We ran r²SCAN on the (0001) CaPdTeO6 surface [P-31c, #163] (top layer a half layer of Ca, then 3 O, from the bulk band edges) and found that its ionization potential is 5.01 eV.

We ran r²SCAN on the (001) orthorhombic dicalcium silicide surface (top layer Ca, then Si, from the bulk band edges) and found that its ionization potential is 2.61 eV.

We ran HSE on the (100) surface of Ca2Fe(PO4)2·4H2O [P-1] (ending in O over H, from the bulk band edges) and found that its ionization potential is 5.56 eV.

When the (101) PrPS4 surface [I4_1/acd, #142] (top layer 3 S, then 2 S, from the bulk band edges) is calculated with HSE (remark: 4f levels left out), the ionization potential is 6.57 eV.

We ran r²SCAN on the (10-10) La3MgAlS7 surface [P6_3, #173] (top layer S, then S and La, from the bulk band edges) and found that its ionization potential is 6.13 eV.

When the (100) facet of RbH2PO2 (rubidium hypophosphite) [Pnma, #62] (top layer H, then RbPO2, from the bulk band edges) is calculated with HSE, the ionization potential is 6.84 eV.

When the (100) facet of Ag3PS4 (silver thiophosphate) [Pmn2_1, #31] (top layer AgS, then AgPS2, from the bulk band edges) is calculated with HSE, the ionization potential is 6.07 eV.

When the (001) β-La2WO6 surface (top layer O, then O and 2 O, from the bulk band edges) is calculated with HSE, the ionization potential is 6.55 eV.

When the (01-15) ordered Mg0.75Zn0.25O surface [R-3m, #166] (top layer a half layer of Zn, then O, from the bulk band edges) is calculated with r²SCAN, the ionization potential is 5.28 eV.

When the (001) ordered Ga0.75Al0.25N surface [Pm, #6] (top layer GaN, then GaN and AlN, from the bulk band edges) is calculated with r²SCAN, the ionization potential is 6.16 eV.

When the (110) LiSr3IrO6 surface [C2/c, #15] (top layer Sr, then O, from the bulk band edges) is calculated with r²SCAN, the ionization potential is 2.60 eV.

When the (512) surface of Ba3SrCa2Te6 [C2/m] (ending in Ba2SrCaTe4 (out of Ba3SrCa2Te6) over Ba3SrCa2Te6, from the bulk band edges) is calculated with HSE, the ionization potential is 4.74 eV.

When the (103) Mg2NiO3 surface [Immm, #71] (top layer Mg2NiO3, then Mg2NiO3, from the bulk band edges) is calculated with r²SCAN+U, the ionization potential is 5.01 eV.

When the (010) SrFe(PO4)F2 surface [P2_1/c, #14] (top layer O, then Sr, from the bulk band edges) is calculated with HSE, the ionization potential is 7.03 eV.

When the (001) surface of NiP2O6 [C2/c] (ending in half a plane of O over half a plane of Ni, P, O, half a plane of O and O, from the bulk band edges) is calculated with r²SCAN+U, the ionization potential is 9.08 eV.

We ran HSE on the (102) stannite Ag2CdSnSe4 surface (top layer Ag2CdSnSe4, then Ag2CdSnSe4, from the bulk band edges) and found that its ionization potential is 5.95 eV.

When the (0001) La2Si3O9 surface [P6_3/m, #176] (top layer La, then 3 O, from the bulk band edges) is calculated with r²SCAN, the ionization potential is 2.93 eV.

We ran HSE on the (0001) Al5C3N surface [P6_3/mmc, #194] (top layer AlN, then Al, from the bulk band edges) and found that its ionization potential is 5.16 eV.

We ran r²SCAN+U+rVV10 on the (11-1) facet of NiRe2O8 (nickel perrhenate) [C2/m, #12] (top layer O, then O and O, from the bulk band edges) and found that its ionization potential is 8.52 eV.

When the (110) HfSnO4 surface [Cmmm, #65] (top layer O, then Sn, from the bulk band edges) is calculated with r²SCAN, the ionization potential is 8.41 eV.

We ran r²SCAN on the (001) surface of Zn2SiO4 [I-42d] (ending in 2 O over half a plane of Zn and Si, from the bulk band edges) and found that its ionization potential is 7.64 eV.

We ran HSE on the (100) surface of Mg(NO3)2 [Pa-3] (ending in half a plane of Mg over O, from the bulk band edges) and found that its ionization potential is 9.41 eV.

When the (0001) SrGa2Sb2O7 surface [R32, #155] (top layer a half layer of Sr, then 3 O, from the bulk band edges) is calculated with r²SCAN, the ionization potential is 4.74 eV.

We ran r²SCAN on the (110) ZnBeSe2 surface [Pna2_1, #33] (top layer Zn, then Se, from the bulk band edges) and found that its ionization potential is 6.02 eV.